Simulation summary

When strontium lanthanum palladium arsenide (SrLa3Pd4As4) (C2/m, No. 12) is calculated with SevenNet-0 (machine-learned potential), the bulk modulus K is 80 GPa.
We ran HSE06 hybrid DFT on the (101) surface of TaPt (P4/mmm) (9.2 Å film) and found that its density of states within about 0.2 eV of the Fermi energy is 0.608 states/eV per atom.
When ordered Hf0.5Zr0.5S2 (C2/c, No. 15) is calculated with DSH, the computed widest gap in the density of states around E_F is 1.967 eV and the computed E_LUMO − E_HOMO is 1.967 eV.
We ran r2SCAN meta-GGA on WMoPt2 (P4/mmm) and found that its a is 3.837 Å and its lattice parameter c is 4.133 Å.